Simulation summary

Within r2SCAN+rVV10, a 5-atom Ag cluster on bare GaAs(110) (lowest heaped or upright form) is found to have a minimum Ag–Ag distance within the cluster of 2.66 Å, a d_min(As_surf) of 2.50 Å, a net Bader charge of the cluster of 0.15 e, a μ_spin(cluster), Hirshfeld of 0.5 μB and an E_adh (vs. isolated cluster at its as-adsorbed geometry, positive if bound) of 5.14 eV.
Ag cluster with 4 atoms on a free-standing MoS₂ single layer containing V_S at one in 16 top S sites (lowest heaped or upright form) was studied in r2SCAN+rVV10, where its minimum Ag–Ag distance within the cluster equals 2.67 Å, its d_min(S_surf) equals 2.47 Å, its net Bader charge of the cluster equals 0.71 e, its μ_spin(cluster), Hirshfeld equals 0.1 μB and its E_adh (vs. isolated cluster at its as-adsorbed geometry, positive if bound) equals 4.49 eV.
a 6-atom Ag cluster on θ-TaN(0001), with a full layer of NH in the places of the next N (lowest heaped or upright form) was studied in DFT-PBEsol (remark: an idealized termination), where its minimum Ag–Ag distance within the cluster equals 2.63 Å, its d_min(H_surf) equals 2.23 Å, its net Bader charge of the cluster equals -0.04 e, its μ_spin(cluster), Hirshfeld equals 0.0 μB and its E_adh (vs. isolated cluster at its as-adsorbed geometry, positive if bound) equals 0.94 eV.
Ag_2 adsorbed on pristine β-Si₃N₄(0001) (lowest flat-lying form) was studied in r2SCAN+rVV10 (remark: the surface is metastable, as it has a lower form; the flat form isn't level), where its minimum Ag–Ag distance within the cluster equals 2.87 Å, its d_min(N_surf) equals 2.22 Å, its net Bader charge of the cluster equals 0.39 e, its μ_spin(cluster), Hirshfeld equals 0.0 μB and its E_adh (vs. isolated cluster at its as-adsorbed geometry, positive if bound) equals 3.66 eV.
Within r2SCAN+rVV10, a 4-atom Ag cluster on Ru(0001), with a full layer of H in fcc hollows (lowest heaped or upright form) is found to have a minimum Ag–Ag distance within the cluster of 2.71 Å, a d_min(H_surf) of 2.05 Å, a net Bader charge of the cluster of 0.59 e, a μ_spin(cluster), Hirshfeld of 0.0 μB and an E_adh (vs. isolated cluster at its as-adsorbed geometry, positive if bound) of 5.39 eV.
6-atom Ag cluster on the TiN(111) surface terminated with a monolayer of F substituting for the next N layer (lowest flat-lying form) was studied in r2SCAN+rVV10 (remark: an idealized termination), where its minimum Ag–Ag distance within the cluster equals 2.65 Å, its d_min(F_surf) equals 3.03 Å, its net Bader charge of the cluster equals 0.19 e, its μ_spin(cluster), Hirshfeld equals 0.0 μB and its E_adh (vs. isolated cluster at its as-adsorbed geometry, positive if bound) equals 0.99 eV.
Within r2SCAN+rVV10, a cluster of 4 Ag atoms on the bare TiC(100) surface (lowest flat-lying form) is found to have a minimum Ag–Ag distance within the cluster of 2.71 Å, a d_min(C_surf) of 2.16 Å, a net Bader charge of the cluster of 0.23 e, a μ_spin(cluster), Hirshfeld of 0.0 μB and an E_adh (vs. isolated cluster at its as-adsorbed geometry, positive if bound) of 4.71 eV.
Ag ad-cluster of 5 atoms on W(110) (lowest heaped or upright form) was studied in r2SCAN+rVV10, where its minimum Ag–Ag distance within the cluster equals 2.67 Å, its d_min(W_surf) equals 2.71 Å, its net Bader charge of the cluster equals -0.77 e, its μ_spin(cluster), Hirshfeld equals 0.0 μB and its E_adh (vs. isolated cluster at its as-adsorbed geometry, positive if bound) equals 9.37 eV.
Within r2SCAN+rVV10, Ag ad-cluster of 6 atoms on Cu(111) (lowest flat-lying form) is found to have a minimum Ag–Ag distance within the cluster of 2.79 Å, a d_min(Cu_surf) of 2.50 Å, a net Bader charge of the cluster of -0.15 e, a μ_spin(cluster), Hirshfeld of 0.0 μB and an E_adh (vs. isolated cluster at its as-adsorbed geometry, positive if bound) of 8.50 eV.
a 6-atom Ag cluster on hydroxylated α-Al2O3(0001), with 15.3 bridging OH per nm² (lowest heaped or upright form) was studied in r2SCAN+rVV10, where its minimum Ag–Ag distance within the cluster equals 2.65 Å, its d_min(O_surf) equals 2.33 Å, its net Bader charge of the cluster equals -0.01 e, its μ_spin(cluster), Hirshfeld equals 0.0 μB and its E_adh (vs. isolated cluster at its as-adsorbed geometry, positive if bound) equals 2.35 eV.